Calculated properties

crystal; space group; functional; remark; result
four-layer hexagonal barium ruthenate; -; PBE; doubtful; DOS within ~0.4 eV of EF 0.638 states/eV per atom
MgP₂H₈; P-3m1, no. 164; PET-OMat-S (machine-learned potential); doubtful: it includes the strain energy of another functional's geometry; E_f 0.39 eV atom⁻¹